Calculated properties

NaBiS2 (R-3m), (11-20) surface, 8.0 Å film by DFT-PBEsol → average distance from each atom to its closest neighbor 2.622 Å, extent of the slab's atomic coordinates along the surface normal 5.960 Å, min. internuclear distance 2.561 Å
Fe1 Mn1 Te2(10-10) slab (P-3m1, #164), 7.0 Å thick layer by DFT-PBEsol (remark: doubtful) → mean density of states in a window of roughly ±0.2 eV centred on EF 0.820 states/eV per atom, spin polarization near the Fermi level -23.08 %
In3 P1 Sb2(010) slab (Imm2, #44), 13.4 Å thick layer by DFT-PBEsol → E_surf 0.45 J/m^2
ordered Al0.5Ga0.5Sb (P-4m2, #115) by DFT-PBE → bulk modulus 48 GPa
D023 hafnium trialuminide(100) slab, 6.0 Å thick layer by r2SCAN+rVV10 (remark: doubtful: it includes the strain energy of another functional's geometry) → E_surf 2.04 J/m^2
Nb1 O4 Ti1(100) slab (I-4m2, #119), 5.9 Å thick layer by BLYP → mean density of states in a window of roughly ±0.2 eV centred on EF 0.376 states/eV per atom, largest local spin magnetic moment μ_spin 0.001 Bohr magnetons
Al1 Co1 Cu1(110) slab (I4mm, #107), 8.0 Å thick layer by DFT-PBEsol → E_surf 2.05 J/m^2
silver copper sulfide (Pnma, #62), P at the S position (P(S)), 1/8 substitution by DFT-PBEsol → energy of substitution 0.52 eV
beta-gallium(II) selenide (P63/mmc, #194) by DFT-PBEsol (remark: doubtful: it includes the strain energy of another functional's geometry) → ΔHf -0.55 eV atom⁻¹; vs lab value: GaSe (phase not stated): formation enthalpy -161.2 kJ/mol
C15 ZrV2 (Fd-3m), Ta substituting for V, 6.25% Ta by DFT-PBE → mean density of states in a window of roughly ±0.4 eV centred on EF 1.778 states/eV per atom
Co1 Ni1 Si4 (R-3m, #166), Al at the Si position (Al(Si)) (next to 4 Ni), x_Al = 12.5% by DFT-PBE → lattice constant a 3.819 Å, cell length c 37.61 Å, ⟨d⟩ from the doped site to its 4 NNs 2.377 Å, ΔV_atom/V_atom 1.478 %
A15 Nb3Pt (Pm-3n, #223), Fe at the Pt position (Fe(Pt)), x_Fe = 12.5% by DFT-PBEsol → mean density of states in a window of roughly ±0.4 eV centred on EF 1.000 states/eV per atom, spin polarization near the Fermi level 2.16 %, total magnetic moment per cell 0.349 Bohr magnetons, largest local spin magnetic moment μ_spin 0.885 Bohr magnetons
ordered Cs0.5Rb0.5Br (P4/mmm, #123) by PBE0@PBE → calculated bandgap 5.97 eV
Li2AgIn2 (R3m), neutral Li vacancy (8-fold site), 35-atom cell by DFT-r2SCAN → mean outward relaxation of the nearest neighbours around the defect -0.230 Å, maximum host-atom displacement Δr_max 0.335 Å
BaBiO2Cl (Cmcm), (100) surface, 8.7 Å film by DFT (LDA) → conduction band minimum below the vacuum level 3.26 eV
tetragonal SrHfO3 (I4/mcm), (100) surface, 5.7 Å film by vdW-DF-C09 → IP 5.10 eV
In3 La1(111) slab (Pm-3m, #221), 11.1 Å thick layer by vdW-DF-C09 (remark: doubtful: it includes the strain energy of another functional's geometry) → E_surf 0.98 J/m^2
tungsten dioxide (P63/mmc, #194), sheet, layer count 3 by DFT (LDA) → conduction band minimum below the vacuum level 5.34 eV
ordered Mg0.5Zn0.5Te0.625Se0.375 (Pm, #6) by DFT-PBE → mean nearest-neighbour (NN) distance of selenium for a coordination number of 4 2.570 Å, mean nearest-neighbour (NN) distance of tellurium for a coordination number of 4 2.740 Å
B20 manganese monosilicide(001) slab, 4.5 Å thick layer by DFT-PBE → E_surf 2.00 J/m^2
ordered NiAl1.5In1.5 (P2/m, #10) by PET-OMat-S (machine-learned potential) (remark: doubtful: the cell and its end members may not have kept one structure) → enthalpy of mixing ΔH_mix from the R-3m end members NiAl3 and NiIn3 128.8 meV atom⁻¹
rock salt titanium monocarbide (Fm-3m, #225), Sc at the Ti position (Sc(Ti)), 1/16 substitution by DFT-PBEsol → energy of substitution 1.32 eV
ordered Ge0.25Si0.75 (R3m, #160), neutral vacancy on the Si sublattice (V(Si)) (next to 3 Ge and 1 Si), 28-atom host supercell by HSEsol (remark: doubtful) → total magnetic moment per cell 0.500 Bohr magnetons, largest local spin magnetic moment μ_spin 0.132 Bohr magnetons
Mo1 Nb1 S8 W2 (P3m1, #156), neutral Nb-on-W antisite defect (Nb(W)) (site 2 of 2), 36-atom host supercell by PBE+D3(BJ) → mean outward relaxation of the nearest neighbours around the defect 0.032 Å, maximum host-atom displacement Δr_max 0.036 Å
Bi2 Mg1 O6 Ti1(11-20) slab (R-3, #148), 11.3 Å thick layer by DFT-PBEsol → average distance from each atom to its closest neighbor 2.012 Å, extent of the slab's atomic coordinates along the surface normal 10.44 Å, min. internuclear distance 1.778 Å
ordered Hf0.125Zr0.125Ti0.75Si (Cmmm, #65) by PET-OMat-S (machine-learned potential) (remark: doubtful: the cell and its end members may not have kept one structure) → enthalpy of mixing ΔH_mix from the Pmmm end members HfTi3Si4 and ZrTi3Si4 0.275 meV atom⁻¹
body-centered cubic lithium metal(110) slab, 9.7 Å thick layer by DFT-PBE → average distance from each atom to its closest neighbor 2.893 Å, extent of the slab's atomic coordinates along the surface normal 7.053 Å, min. internuclear distance 2.893 Å
Cd1 Hg1 S3 Zn1(010) slab (Imm2, #44), 4.0 Å thick layer by DFT (LDA) → calculated lowest direct band-gap energy E_dir 1.660 eV
Al3 N2 P1 (P3m1, #156) by PET-OMat-S (machine-learned potential) → bulk modulus 129 GPa
Co3Zn2 (P3m1), Al substituting for Co (site 3 of 6), 16.7% Al by DFT-PBEsol → mean density of states in a window of roughly ±0.4 eV centred on EF 0.830 states/eV per atom, spin polarization near the Fermi level -40.01 %, largest local spin magnetic moment μ_spin 1.616 Bohr magnetons
Bi2Te3-type diindium tritelluride(11-20) slab, 6.4 Å thick layer by DFT-PBE → mean density of states in a window of roughly ±0.2 eV centred on EF 0.351 states/eV per atom
Co3 F8 Zn1 (P2/m, #10) by PBE+U → total magnetic moment per atom 0.75 μB/atom